Q: What does DFT (r2SCAN) give for an O atom (bonded to 3 Ga; to 2 Ga without the defect; 2.45 Å from the defect) at interstitial H (charge -1; as H on metal; nearest metals Ga at 1.6 Å, Ga at 2.3 Å, Ga at 2.4 Å, Ga at 2.9 Å and In at 3.2 Å) in In-Ga-O in the amorphous phase (In:Ga at. ratio 1:5) (remark: such values missed their lab check; a learned potential made the glass; usually not the lowest form at this charge)?
A: The ¹⁷O C_Q is 6.10 MHz and the η_Q is 0.81.

Q: What does HSE06 on r²SCAN geometries give for an O atom (bonded to 1 Ga and 2 Zn; 2.64 Å from the defect) at an O vacancy (charge 0; the missing O was bonded to 1 Ga and 3 Zn; nearest metals Ga at 1.4 Å, Zn at 1.6 Å, Zn at 2.2 Å, Zn at 2.3 Å and Zn at 3.2 Å) in Ga-Zn-O in the amorphous phase (Ga:Zn at. ratio 1:2) (remark: such values missed their lab check; a learned potential made the glass)?
A: The ¹⁷O C_Q is 5.05 MHz.

Task: estimate the HSE06 on r²SCAN geometries result for an O atom (bonded to 1 In and 2 Ga; 2.91 Å from the defect) at an O vacancy holding two H (charge 0; as two H on metals; the missing O was bonded to 2 In and 2 Ga; nearest metals Ga at 2.2 Å, In at 2.3 Å, In at 2.4 Å, Ga at 2.5 Å and In at 3.4 Å) in In-Ga-Zn oxide (amorphous, 2:3:1 metal atomic ratio) (remark: such values missed their lab check; a learned potential made the glass).
Answer: ¹⁷O C_Q 5.78 MHz

Task: estimate the DFT (r2SCAN) result for an O atom (bonded to 1 In and 3 Zn; 3.38 Å from the defect) at interstitial H (charge -1; as H on metal; nearest metals Zn at 1.8 Å, In at 2.0 Å, In at 2.1 Å, Zn at 2.9 Å and Zn at 2.9 Å) in In-Zn-O in the amorphous phase (In:Zn at. ratio 1:2) (remark: such values missed their lab check; a learned potential made the glass; usually not the lowest form at this charge; includes a lasting rearrangement of the glass).
Answer: ¹⁷O C_Q -2.98 MHz and η_Q 0.64

Q: What does DFT (r2SCAN) give for an O atom (bonded to 3 Ga at 1.86 to 2.03 Å) in Ga-Zn-O in the amorphous phase (Ga:Zn at. ratio 1:1) (defect-free, quenched sample 8) (remark: such values missed their lab check; a learned potential made the glass; the sign means little, as η is near 1)?
A: The ¹⁷O C_Q is 5.03 MHz and the η_Q is 0.93.

Task: estimate the DFT (r2SCAN) result for an O atom (bonded to 3 In and 1 Ga at 2.07 to 2.20 Å) in In-Ga-O in the amorphous phase (In:Ga at. ratio 2:1) (defect-free, quenched sample 4) (remark: such values missed their lab check; a learned potential made the glass).
Answer: ¹⁷O C_Q -1.72 MHz and η_Q 0.06

Q: What does LAK on r²SCAN geometries give for an O atom (bonded to 1 In and 2 Ga; 3.03 Å from the defect) at interstitial H (charge -1; as H on metal; nearest metals Ga at 1.7 Å, In at 1.9 Å, Ga at 3.1 Å, Ga at 3.2 Å and In at 3.2 Å) in In-Ga-O in the amorphous phase (In:Ga at. ratio 1:2) (remark: such values missed their lab check; a learned potential made the glass; usually not the lowest form at this charge; includes a lasting rearrangement of the glass)?
A: The ¹⁷O C_Q is 4.03 MHz.

Q: What does HSE06 on r²SCAN geometries give for an O atom (bonded to 1 In, 2 Ga and 1 Zn; 3.22 Å from the defect) at an O vacancy holding two H (charge 0; as two H on metals; the missing O was bonded to 2 Ga and 1 Zn; nearest metals Ga at 1.7 Å, Zn at 2.6 Å, Ga at 2.6 Å, Ga at 3.1 Å and Ga at 3.1 Å) in In-Ga-Zn oxide (amorphous, 1:2:1 metal atomic ratio) (remark: such values missed their lab check; a learned potential made the glass; includes a lasting rearrangement of the glass; the sign means little, as η is near 1)?
A: The ¹⁷O C_Q is 1.02 MHz.

Task: estimate the HSE06 on r²SCAN geometries result for an O atom (bonded to 2 In, 1 Ga and 1 Zn; 2.55 Å from the defect) at an O vacancy (charge 0; the missing O was bonded to 1 Ga and 3 Zn; nearest metals Ga at 1.6 Å, Zn at 1.7 Å, Zn at 1.9 Å, Zn at 2.4 Å and Zn at 3.4 Å) in amorphous In-Ga-Zn oxide (In:Ga:Zn = 2:1:3) (remark: such values missed their lab check; a learned potential made the glass).
Answer: ¹⁷O C_Q 3.36 MHz

Task: estimate the DFT (r2SCAN) result for an O atom (bonded to 4 In at 2.14 to 2.22 Å) (the lower in coupling of 2 such) in amorphous In-Zn oxide (In:Zn = 5:1) (defect-free, quenched sample 3) (remark: such values missed their lab check; a learned potential made the glass).
Answer: ¹⁷O C_Q -1.87 MHz and η_Q 0.83

Task: estimate the DFT (r2SCAN) result for an O atom (neighbours Ga at 1.92 Å (which has 5 O), Ga at 1.94 Å (3 O), Zn at 2.02 Å (4 O), Zn at 2.08 Å (5 O); 2.94 Å from the defect) at an O vacancy holding two H (charge 0; as two H on metals; the missing O was bonded to 2 Ga and 2 Zn; nearest metals Ga at 2.2 Å, Ga at 2.4 Å, Zn at 2.5 Å, Zn at 2.6 Å and Ga at 3.6 Å) in amorphous Ga-Zn oxide (Ga:Zn = 2:1) (remark: such values missed their lab check; a learned potential made the glass).
Answer: ¹⁷O C_Q -2.81 MHz and η_Q 0.28

Q: What does DFT (r2SCAN) give for an O atom (bonded to 2 In and 1 Ga at 1.88 to 2.13 Å) in In-Ga-O in the amorphous phase (In:Ga at. ratio 3:1) (defect-free, quenched sample 8) (remark: such values missed their lab check; a learned potential made the glass)?
A: The ¹⁷O C_Q is 3.49 MHz and the η_Q is 0.73.

Task: estimate the HSE06 on r²SCAN geometries result for an O atom (bonded to 3 In and 1 Ga; 2.96 Å from the defect) at an O vacancy (charge 0; the missing O was bonded to 4 In; nearest metals In at 1.8 Å, In at 1.9 Å, In at 2.3 Å, In at 2.8 Å and Zn at 3.8 Å) in In-Ga-Zn oxide (amorphous, 3:1:1 metal atomic ratio) (remark: such values missed their lab check; a learned potential made the glass; the structure isn't a minimum in HSE06; includes a lasting rearrangement of the glass; the sign means little, as η is near 1).
Answer: ¹⁷O C_Q -3.18 MHz

Q: What does HSE06 on r²SCAN geometries give for an O atom (bonded to 3 Ga; 3.15 Å from the defect) at interstitial H (charge -1; as a hydroxyl; nearest metals Ga at 2.4 Å, Zn at 2.5 Å, Ga at 2.8 Å, In at 2.8 Å and Zn at 3.0 Å) in amorphous In-Ga-Zn oxide (In:Ga:Zn = 1:4:1) (remark: such values missed their lab check; a learned potential made the glass; metals trap two of the electrons, and in HSE06 such forms are almost never as stable as charge +1)?
A: The ¹⁷O C_Q is 5.18 MHz.

Q: What does HSE06 on r²SCAN geometries give for an O atom (bonded to 2 In and 2 Zn at 2.01 to 2.16 Å) in amorphous In-Zn oxide (In:Zn = 1:3) (defect-free, quenched sample 7) (remark: such values missed their lab check; a learned potential made the glass)?
A: The ¹⁷O C_Q is -3.67 MHz.

Task: estimate the HSE06 on r²SCAN geometries result for an O atom (neighbours Ga at 1.91 Å (which has 5 O), In at 2.06 Å (6 O), In at 2.18 Å (6 O), In at 2.32 Å (6 O); 2.36 Å from the defect) at an O vacancy (charge +2; the missing O was bonded to 3 In and 1 Zn; nearest metals In at 2.3 Å, In at 2.3 Å, Zn at 2.5 Å, In at 2.5 Å and Ga at 3.4 Å) in In-Ga-Zn oxide (amorphous, 3:2:1 metal atomic ratio) (remark: such values missed their lab check; a learned potential made the glass; includes a lasting rearrangement of the glass).
Answer: ¹⁷O C_Q 1.66 MHz and η_Q 0.30

Q: What does LAK on r²SCAN geometries give for an O atom (bonded to 2 In and 2 Zn; 3.64 Å from the defect) at interstitial H (charge +1; as a hydroxyl; nearest metals Zn at 2.4 Å, Zn at 2.6 Å, Zn at 2.8 Å, Ga at 2.9 Å and In at 3.0 Å) in In-Ga-Zn oxide (amorphous, 1:1:2 metal atomic ratio) (remark: such values missed their lab check; a learned potential made the glass; includes a lasting rearrangement of the glass)?
A: The ¹⁷O C_Q is 2.44 MHz.

Q: What does LAK on r²SCAN geometries give for an O atom (bonded to 2 In, 1 Ga and 1 Zn; 3.06 Å from the defect) at an O vacancy holding one H (charge +1; as H on metal; the missing O was bonded to 1 In and 3 Zn; nearest metals Zn at 1.9 Å, Zn at 2.3 Å, Zn at 2.5 Å, In at 2.8 Å and Zn at 3.8 Å) in In-Ga-Zn oxide (amorphous, 2:1:2 metal atomic ratio) (remark: such values missed their lab check; a learned potential made the glass)?
A: The ¹⁷O C_Q is -1.92 MHz.

Q: What does DFT (r2SCAN) give for an O atom (bonded to 3 Ga; 2.60 Å from the defect) at interstitial H (charge -1; as H on metal; nearest metals Ga at 1.6 Å, Ga at 2.3 Å, Ga at 3.0 Å, Ga at 3.1 Å and Ga at 3.2 Å) in glassy Ga2O3 (remark: such values missed their lab check; a learned potential made the glass; usually not the lowest form at this charge)?
A: The ¹⁷O C_Q is 5.33 MHz and the η_Q is 0.68.

Task: estimate the HSE06 on r²SCAN geometries result for an O atom (bonded to 3 In at 2.23 Å) in amorphous In-Ga-Zn oxide (In:Ga:Zn = 4:1:1) (defect-free, quenched sample 7) (remark: such values missed their lab check; a learned potential made the glass).
Answer: ¹⁷O C_Q 3.52 MHz

Task: estimate the LAK on r²SCAN geometries result for an O atom (bonded to 3 Ga; 2.86 Å from the defect) at interstitial H (charge +1; as a hydroxyl; nearest metals Ga at 2.5 Å, Ga at 2.5 Å, In at 2.8 Å, In at 2.8 Å and Ga at 3.2 Å) in glassy InGaZnO4 (remark: such values missed their lab check; a learned potential made the glass; includes a lasting rearrangement of the glass).
Answer: ¹⁷O C_Q 4.66 MHz

Q: What does LAK on r²SCAN geometries give for an O atom (bonded to 1 Ga and 2 Zn; 3.68 Å from the defect) at an O vacancy with one H 2.5 Å away (charge -1; as H on metal; the missing O was bonded to 1 Ga and 3 Zn; the metals nearest to the vacant site are Ga at 1.6 Å, Zn at 1.6 Å, Zn at 1.7 Å, Zn at 2.5 Å and Ga at 3.2 Å) in Ga-Zn-O in the amorphous phase (Ga:Zn at. ratio 1:5) (remark: such values missed their lab check; a learned potential made the glass; metals trap two of the electrons, and in HSE06 such forms are almost never as stable as charge +1)?
A: The ¹⁷O C_Q is 4.97 MHz.

Task: estimate the LAK on r²SCAN geometries result for an O atom (bonded to 1 In and 3 Zn; 3.63 Å from the defect) at interstitial H (charge -1; as a hydroxyl; nearest metals Zn at 2.4 Å, Zn at 2.4 Å, Zn at 2.5 Å, Zn at 2.6 Å and Zn at 2.6 Å) in In-Zn-O in the amorphous phase (In:Zn at. ratio 1:5) (remark: such values missed their lab check; a learned potential made the glass; it may ionize in a larger cell; metals trap two of the electrons, and in HSE06 such forms are almost never as stable as charge +1; includes a lasting rearrangement of the glass).
Answer: ¹⁷O C_Q -2.32 MHz

Task: estimate the HSE06 on r²SCAN geometries result for an O atom (of a hydroxyl; neighbours Ga at 1.91 Å (which has 4 O), Zn at 1.98 Å (4 O), Zn at 2.24 Å (5 O); H at 1.005 Å; 1.01 Å from the defect) at an O vacancy holding two H (charge +2; as one H on metal and a hydroxyl; the missing O was bonded to 3 Ga; nearest metals Ga at 1.8 Å, Ga at 1.8 Å, Ga at 2.5 Å, Ga at 3.3 Å and Ga at 3.4 Å) in Ga-Zn-O in the amorphous phase (Ga:Zn at. ratio 5:1) (remark: such values missed their lab check; a learned potential made the glass).
Answer: ¹⁷O C_Q -3.41 MHz and η_Q 0.84